addition WOCl₄(g) + BCl₃(g) → W(BCl₂O)Cl₅(g) | ωB97X-D3(BJ) | molar entropy of the transition structure for elementary step 2 of 2 on the singlet PES relative to the separated reactants (298 K, 1 bar): -180.2 J/(mol K) | zero-point vibrational energy (ZPVE) of the transition state relative to the separated reactants for singlet step 2 of 2: 2.7 kJ mol⁻¹
gas-phase ligand exchange Ru(EtCp)2 + AlH3 → RuH(EtCp) + AlH2(EtCp) | ωB97X-D3(BJ) | molar entropy of the transition structure for elementary step 1 of 2 on the singlet PES relative to the separated reactants (298 K, 1 bar): -151.7 J/(mol K) | zero-point vibrational energy (ZPVE) of the transition state relative to the separated reactants for singlet step 1 of 2: 5.2 kJ mol⁻¹
the gas-phase ligand exchange Rh(CH2CHCH2)(CO)2 + SiH2Cl2 → RhCl(CO)2 + SiH2ClCH2CHCH2 | ωB97X-D3(BJ) | molar entropy of the transition structure for elementary step 2 of 2 on the singlet PES relative to the separated reactants (298 K, 1 bar): -186.2 J/(mol K) | zero-point vibrational energy (ZPVE) of the transition state relative to the separated reactants for singlet step 2 of 2: 5.4 kJ mol⁻¹
the gas-phase ligand exchange BF3 + BCl3 → BClF2 + BCl2F | ωB97X-D3(BJ) | molar entropy of the transition structure for elementary step 1 of 2 on the singlet PES relative to the separated reactants (298 K, 1 bar): -160.9 J/(mol K) | zero-point vibrational energy (ZPVE) of the transition state relative to the separated reactants for singlet step 1 of 2: 0.1 kJ mol⁻¹
the gas-phase ligand exchange MoF6 + AlH3 → MoHF5 + AlH2F | ωB97X-D3(BJ) | molar entropy of the transition structure for elementary step 1 of 2 on the singlet PES relative to the separated reactants (298 K, 1 bar): -123.1 J/(mol K) | zero-point vibrational energy (ZPVE) of the transition state relative to the separated reactants for singlet step 1 of 2: 8.1 kJ mol⁻¹
CoH(acac) + AlH₂(acac) product channel of the gas-phase Co(acac)2 + AlH₃ reaction, acac: acetylacetonate | ωB97X-D3(BJ) | transition-state entropy at 298 K and 1 bar (relative to the separated reactants, quartet path, step 2 of 2): -158.6 J/(mol K) | zero-point contribution to the transition-state enthalpy (relative to the separated reactants, quartet path, step 2 of 2): 14.5 kJ/mol
vapor-phase conversion of Co(CO)₂(NO) into CoH(SiHCl₂)(CO)₂(NO) via SiH₂Cl₂ oxidative addition | ωB97X-D3(BJ) (remark: spin-contaminated) | transition-state entropy at 298 K and 1 bar (relative to the separated reactants, singlet path): -184.2 J/(mol K) | zero-point contribution to the transition-state enthalpy (relative to the separated reactants, singlet path): 5.3 kJ/mol
the gas-phase protolysis NbCl5 + N2H4 → Nb(NH2NH)Cl4 + HCl | ωB97X-D3(BJ) | molar entropy of the transition structure for elementary step 2 of 2 on the singlet PES relative to the separated reactants (298 K, 1 bar): -170.9 J/(mol K) | zero-point vibrational energy (ZPVE) of the transition state relative to the separated reactants for singlet step 2 of 2: -1.1 kJ mol⁻¹